Calculated properties

With PBEsol, we obtain for BeCu2SnS4 (C2) (remark: doubtful: it relaxed to a cell whose proportions differ from the given one's by over 8%) a mean atomic volume of 18.1 Å³ per atom. With PBEsol, we obtain for intermetallic VFe2Pt2 (C2/m) (remark: doubtful) a mean atomic volume of 13.2 Å³ per atom. Calculations on BaScAuSe3 (P21/m) with HSE06 yield a mean atomic volume of 25.8 Å³ per atom. With LDA, we obtain for palladium silver bromide (PdAgBr6) (C2/m) a mean atomic volume of 25.4 Å³ per atom.